First-principles data

## (101) surface of α-cristobalite SiO2 with 4.9 Q³ silanols/nm², band of the Zn-O stretch of OH bonded to Zn (mixed with the Zn-O stretch of O bonded to Si and Zn; one mode per cell) at the reacting site before the step Zn-O-H* + HfCl4 → Zn-O-HfCl3* + HCl (earlier: ZnMe2 binds at O-H and loses Me as CH4, then H2O replaces the grafted group's Me with OH, releasing CH4), 1.6 nm² cell
rev-vdW-DF2 results
⟨d⟩ of the stretching bonds: 1.813 Å